Calculated properties

With HSE06, we obtain for V6HfGe6 [P6/mmm] a computed gap between filled and empty levels of 0.000 eV.
With HSE06, we obtain for a neutral vacant O site (Va(O)) (site 2 of 2) in VTi2O6 [P4_2/mnm] (cell size N_atoms = 36) a computed gap between filled and empty levels of 0.683 eV, a net spin moment of the cell of 6 μB and a largest spin moment on one atom of 1.508 μB.
With HSE06, we obtain for BiRh2Te3 [P-3] a computed gap between filled and empty levels of 0.000 eV.
Calculations on a neutral P vacancy (site 2 of 3) in Ga8P5Sb3 [R3] (32-atom cell) with PBEsol yield a computed gap between filled and empty levels of 0.000 eV.
With DD-r²SCANH, we obtain for a neutral vacant H site (Va(H)) in portlandite (CaH2O2) (cell size N_atoms = 70) a computed gap between filled and empty levels of 6.388 eV, a net spin moment of the cell of 1 μB and a largest spin moment on one atom of 0.755 μB.
Calculations on substitutional In on the Ge site (In(Ge)) (site 12 of 12) in ordered Sn0.0625Ge0.75Si0.1875 [Pm] (1 out of 24) with HSE06 yield a computed gap between filled and empty levels of 0.000 eV.
Calculations on substitutional Zn on the vanadium site (Zn(V)) in VInO4 [Cmcm] (1 out of 6) with SOGGA yield a computed gap between filled and empty levels of 0.000 eV.
With r²SCAN+rVV10, we obtain for substitutional vanadium on the Cu site in cubic Cu3N (1 out of 24) (remark: doubtful: the moment doesn't fit the electron count, so bands are partly filled on this k-mesh) a computed gap between filled and empty levels of 0.000 eV.